Computed values

crystal & theory & remark & thermochemical reaction threshold ΔE(0 K) [eV] \\
\hline
dipolar dissociation (DD) channel e⁻ + SnF(NH$_2$)$_3$ → F⁻ + [Sn(NH$_2$)$_3$]⁺ + e⁻ (gas phase) & ωB97M-V//ωB97X-D3(BJ) & not checked against measurements; a structure keeps a stray imaginary mode & 8.25 \\
electron-induced cleavage of a free NbO(NH$_2$) molecule into neutral NbO, the NH$_2$⁺ fragment ion and 2 outgoing electrons & r2SCAN-D4//ωB97X-D3(BJ) & not checked against measurements & 14.64 \\